DFT results

Ho5Tl3 (space group #193) / GGA-PBEsol / enthalpy of formation: -0.4 eV per atom
NaLiS (space group #129) / HSEsol / enthalpy of formation: -1.3 eV per atom
Rb2NdScSe4 (space group #164) / r²SCAN+rVV10 / enthalpy of formation: -1.9 eV per atom
LiMnFeO4 (space group #74) / GGA-PBE / enthalpy of formation: -1.7 eV per atom
Mg3Ni7B2 (space group R-3m) / r2SCAN meta-GGA / enthalpy of formation: -0.3 eV per atom
Sr2NdZn6 (space group Imma) / r2SCAN meta-GGA / enthalpy of formation: -0.3 eV per atom
RbCuThSe3 (space group #63) / r2SCAN meta-GGA / enthalpy of formation: -1.6 eV per atom
Nb4IrB4 (space group #12) / GGA-PBE / enthalpy of formation: -0.7 eV per atom
RbCl2 (space group I4/mmm) / r2SCAN meta-GGA / enthalpy of formation: -1.5 eV per atom
U2Pt2Sn (space group P42/mnm), no spin / r2SCAN meta-GGA / enthalpy of formation: -0.6 eV per atom
La3Ni2B14 (space group #139) / r2SCAN meta-GGA / enthalpy of formation: -0.5 eV per atom
Mg2ScRuO6 (space group #7) / r2SCAN meta-GGA / enthalpy of formation: -2.5 eV per atom